Calculated properties

We ran rev-vdW-DF2 on the dissociation of adsorbed IrF$_6$ into adsorbed IrF$_5$ and F on Al-precovered Ir(211) (3.7 Al atoms per nm²) (cell cross-section 1.09 nm^2) (remark: the surface itself rearranges) and found that its Ir-F distance in the transition state (breaking bond) is 2.21 Å, its magnitude of the transition state's imaginary frequency (rigid slab) is 35 cm-1, its net Bader charge on the adsorbate in the transition state is -2.49 e and its zero-point correction to the forward barrier is -0.01 eV.